{"formula": "bare Al(111) substrate", "case": "ordered monolayer of the alkyne C12H5F17 (R-C≡CH → RCC* + ½ H2, R = 1H,1H,2H,2H-perfluorodecyl), 2.42 molecules per nm², 1 per cell", "xc": "r2SCAN+rVV10 on rev-vdW-DF2 geometries", "remark": "not checked against measurements; a thicker slab binds a little more weakly", "reaction energy per molecule relative to the uncoated surface and gas-phase molecules (negative = favorable) [eV]": -1.34}
{"formula": "bare RuAl(110) surface", "case": "ordered monolayer of the carboxylic acid C3H6O2 (R-COOH → RCOO* + ½ H2, R = ethyl), 3.19 molecules per nm², 2 per cell", "xc": "BEEF-vdW on rev-vdW-DF2 geometries", "remark": "not checked against measurements; r2SCAN+rVV10's magnetism here may be an artefact", "reaction energy per molecule relative to the uncoated surface and gas-phase molecules (negative = favorable) [eV]": -1.13, "substrate work function before coating [eV]": 4.91}
{"formula": "bare Rh(111) substrate", "case": "ordered monolayer of the phosphonic acid C6H2F5O3P (R-PO(OH)2 → RPO3H* + ½ H2, R = pentafluorophenyl), 4.02 molecules per nm², 2 per cell", "xc": "r2SCAN+rVV10 on rev-vdW-DF2 geometries", "remark": "not checked against measurements", "reaction energy per molecule relative to the uncoated surface and gas-phase molecules (negative = favorable) [eV]": -2.34, "substrate work function before coating [eV]": 5.25}
{"formula": "bare Co(0001)", "case": "ordered monolayer of the alkyne C8H6 (R-C≡CH → RCC* + ½ H2, R = phenyl), 4.76 molecules per nm², 2 per cell", "xc": "BEEF-vdW on rev-vdW-DF2 geometries", "remark": "not checked against measurements", "reaction energy per molecule relative to the uncoated surface and gas-phase molecules (negative = favorable) [eV]": -1.51, "substrate work function before coating [eV]": 5.14}
{"formula": "bare Cu(100) substrate", "case": "ordered monolayer of the alcohol C8H18O (R-OH → RO* + ½ H2, R = octyl), 5.26 molecules per nm², 2 per cell", "xc": "r2SCAN+rVV10 on rev-vdW-DF2 geometries", "remark": "not checked against measurements", "reaction energy per molecule relative to the uncoated surface and gas-phase molecules (negative = favorable) [eV]": -1.26, "substrate work function before coating [eV]": 4.67}
{"formula": "bare MgO(100) surface", "case": "ordered monolayer of the sulfonic acid C4H10O3S (R-SO3H → RSO3* + H*, R = butyl, H* on a surface anion), 4.55 molecules per nm², 2 per cell", "xc": "optB88-vdW on rev-vdW-DF2 geometries", "remark": "not checked against measurements", "reaction energy per molecule relative to the uncoated surface and gas-phase molecules (negative = favorable) [eV]": -2.48}
{"formula": "bare rutile GeO2(110)", "case": "ordered monolayer of the amine C10H6F17N (R-NH2 → RNH2*, R = 1H,1H,2H,2H-perfluorodecyl), 3.74 molecules per nm², 2 per cell", "xc": "rev-vdW-DF2", "remark": "not checked against measurements; sensitive to the slab's thickness", "reaction energy per molecule relative to the uncoated surface and gas-phase molecules (negative = favorable) [eV]": -2.11, "ΔE_rxn per unit area (vs uncoated surface + gas, negative if exothermic) [eV/nm²]": -7.9}
{"formula": "bare Ag(111)", "case": "ordered monolayer of the carboxylic acid C12H25NO2 (R-COOH → RCOO* + ½ H2, R = 11-aminoundecyl), 4.63 molecules per nm², 1 per cell", "xc": "rev-vdW-DF2", "remark": "not checked against measurements", "reaction energy per molecule relative to the uncoated surface and gas-phase molecules (negative = favorable) [eV]": -1.16, "ΔE_rxn per unit area (vs uncoated surface + gas, negative if exothermic) [eV/nm²]": -5.4, "substrate work function before coating [eV]": 4.77}